{"formula": "2×1-reconstructed Si(001), otherwise H-terminated", "case": "reaction SiCl4(g) → SiCl3* + Cl* (dissociative adsorption) at the two atoms of one dimer (bare Si and bare Si), surface cell area 2.36 nm²", "xc": "transition-state theory on rev-vdW-DF2//r²SCAN+rVV10", "remark": "r2SCAN+rVV10 missed its lab check on barriers", "lg(r/s⁻¹) per free surface site, gas → TS, 1 Torr, 400 °C": 1.5, "lg(r/s⁻¹) per free surface site, gas → TS, 1 Torr, 600 °C": 1.6, "lg(r/s⁻¹) per free surface site, gas → TS, 1 Torr, 800 °C": 1.7, "lg(r/s⁻¹) per free surface site, gas → TS, 1 Torr, 1000 °C": 1.8, "log k (base 10, s⁻¹) referenced to the adsorbed state, T = 400 °C": 9.7, "log k (base 10, s⁻¹) referenced to the adsorbed state, T = 600 °C": 10.2}
{"formula": "β-Si3N4(0001) with 6.0 NH2 and 6.0 NH per nm²", "case": "etch step (*N)2(*NH)HfF + H2O(g) → (*N)2HfF(OH)···*NH2 (H2O adding across the Hf-N back bond (to *NH); Hf in place of the reacting Si atom; the site also has a dative bond to *NH), 1.50 nm² cell", "xc": "transition-state theory on rev-vdW-DF2//r²SCAN+rVV10", "remark": "r2SCAN+rVV10 missed its lab check on barriers", "common logarithm of the rate in s⁻¹ per empty site for crossing the barrier from the gas at 1 Torr and 25 °C": 4.6, "common logarithm of the rate in s⁻¹ per empty site for crossing the barrier from the gas at 1 Torr and 250 °C": 3.2, "common logarithm of the rate in s⁻¹ per empty site for crossing the barrier from the gas at 1 Torr and 600 °C": 2.6, "decadic logarithm of the barrier-crossing rate constant in s⁻¹ from the adsorbed state at 25 °C": 6.5, "decadic logarithm of the barrier-crossing rate constant in s⁻¹ from the adsorbed state at 250 °C": 9.3, "decadic logarithm of the barrier-crossing rate constant in s⁻¹ from the adsorbed state at 600 °C": 10.9}